Compound  Space group  Case  Theory  Result
Cr2PtCu  P4/mmm  -  HSE12  net spin moment 0.0 μ_B/atom
Fe₁₁Si  Cmmm  under 6 GPa pressure  r²SCAN  lattice parameter along the a axis 3.987 angstrom; lattice parameter b 11.99 angstrom; unit-cell parameter c 5.616 angstrom; crystal density 7.946 g/cm³; mean distance to the closest neighbouring atom 2.432 angstrom; shortest Fe–neighbor distance in the first coordination shell 2.426 angstrom